Substitutional Ga (GaC) in C (Fd-3m, No. 227) (charge +1, spin 1, about C3v symmetry, nucleus: C with 3 C at 1.49 to 1.51 Å and 1 Ga at 1.82 Å, with the most spin, mean of 3 alike) was studied in r2SCAN on HSE06 geometries (remark: probably depends on the cell's size; in a test radical the isotropic part was over 25% off the all-electron value), where its carbon-13 contact hyperfine coupling equals 15.4 MHz and its b(¹³C) (where A∥ = a + 2b) equals 12.1 MHz.
Au on Mg's site in MgAl2O4 spinel (Fd-3m) was studied in r2SCAN meta-GGA, where its Bader charge on Au for defect charge state q = +2 equals 1.34 e, its Bader charge on Au for defect charge state q = 0 equals 0.84 e and its Bader charge on Au for defect charge state q = -1 equals 0.41 e.
Within DFT-LDA, Sc/W co-substituted ZrO2 (monoclinic, P21/c) with cation fractions of 6.25% and 3.12%, respectively (stress-free, one quasi-random Zr29Sc2WO64 cell) (remark: not checked against measurements) is found to have a minimum pseudocubic lattice parameter of 5.074 Å, an intermediate pseudo-cubic cell parameter of 5.169 Å and a long-axis lattice parameter of the pseudocubic cell of 5.230 Å.
The recoil ejection of Br from the surface of hydroxylated monoclinic HfO2(-111), with 2.3 terminal OH and 2.3 bridging OH per nm², then modified (OH replaced by Br: 0.8 per nm²) (kick along the outward normal to the Br atom, which has 3 Br-Hf bonds to the surface and is outermost, 1.31 nm² cell at 0 K) was studied in r2SCAN meta-GGA, where its mean Br-Hf bond length between it and the substrate before the kick equals 3.27 Å, its pre-recoil Bader charge QB of the Br that receives the kick equals -0.72 e and its mean Bader charge ⟨q_Hf⟩ of its bonding partners before the recoil equals 2.62 e.
An O atom (bonded to C and Si, and to Cu of the surface; one of 2 alike) of intact adsorbed Si(OMe)4 on adsorbate-free Cu(111) (coverage 1.14 per nm²) was studied in PBEsol ΔSCF on r2SCAN+rVV10 geometries (remark: not checked against measurements), where its core-level O 1s binding-energy shift (relative to O bonded to C and Si in gaseous Si(OMe)4, after adding the adsorbate-free surface's work function) equals -0.26 eV.
Within r2SCAN+rVV10, the reaction W-O + H2O → W-OH + H-O of one molecule with one W-O bond in vitreous WO3 (at one 1.94 Å bond picked as typical, with the attacked W bonded to 6 O, and the leaving O to 2 W at an angle of 121° to the bond, at the transition state) (remark: a learned potential made the glass; its cells are open ones, with large voids; the highest of 2 saddles; a higher saddle may lie on the way) is found to have a distance between the attacked W and the leaving O of 2.98 Å, a d(W–O) between the attacked atom and the O from the molecule of 2.16 Å, a d(O_molecule–H_transferred) of 1.00 Å and a distance between the leaving-group oxygen and the transferring hydrogen of 1.54 Å.
atomic Si adsorbed on Ir(211) precovered with 3.7 Si per nm² (1.09 nm² cell) was studied in optB88-vdW//rev-vdW-DF2 (remark: the same calculation in rev-vdW-DF2 missed its lab check on clean surfaces), where its reaction energy of formation from gaseous SiH4 and gaseous H2 equals -1.25 eV and its change in adsorption energy relative to the clean surface (positive = weaker binding) equals 0.99 eV.
Within HSE06 ΔSCF on r2SCAN+rVV10 geometries, a surface F atom (bonded to Al; level with the adsorbate-free surface's top heavy atom; one of 5 alike) beside intact adsorbed AlCl3 on AlN(0001) with 0.75 F per top-layer Al atom (coverage 1.00 per nm²) (remark: its lab check passed, but had no case like this; the slab has an unscreened polarization field; partly dissociated, with a bond stretched by over 18%; the slab's own field lowers the top's lines by roughly 0.55 eV against the substrate's; at best metastable, as a reacted form is lower; a bond of the surface opens) is found to have a F 1s binding energy (referenced to the vacuum level of the adsorbate-free surface, calibrated to one measured line) of 690.11 eV.
Within r2SCAN meta-GGA, Al migration by the interstitial mechanism in IrSi (Pnma) (axes b < a < c) is found to have a Bader atomic charge of aluminum in the transition-state configuration of 2.21 e, a transition-state aluminum magnetic moment of 0 μ_B, a transition-state relaxation volume of 16.4 Å^3, a shortest Al-Ir interatomic distance at the saddle point of 2.37 Å and a shortest Al-Si interatomic distance at the saddle point of 2.40 Å.
gaseous RhCp(vtms)(CO) (name: carbonyl(cyclopentadienyl)(vinyltrimethylsilane)rhodium) was studied in ωB97M-V without VV10//ωB97X-D3(BJ) (remark: not checked against measurements), where its α_iso (static, electronic) equals 27.8 Å^3.
Ti replacing Ge (TiGe) in hexagonal GeO2 (charge +1, spin 1/2, about C1 symmetry) was studied in PBEsol on HSE06 geometries (remark: a lower, rearranged state exists), where its combined contribution of all germanium atoms to the net spin magnetisation equals -0.01 electrons, its combined contribution of all oxygen atoms to the net spin magnetisation equals 1.05 electrons and its combined contribution of all titanium atoms to the net spin magnetisation equals -0.03 electrons.
Within DD-PBE0 on HSE06 geometries, a pair made of B replacing C and N replacing C (BC–NC) in 3C-SiC (3C polytype, charge +1, spin 1/2, about Cs symmetry, nucleus: Si with 3 C at 1.87 to 1.90 Å and 1 B at 1.98 Å, 1.98 Å from the atom with the most spin, mean of 2 alike) (remark: the isotropic part lacks core polarization) is found to have an isotropic part of the ²⁹Si hyperfine tensor of -16.9 MHz and an axial component b of the ²⁹Si hyperfine tensor (A∥ = a + 2b) of -15.8 MHz.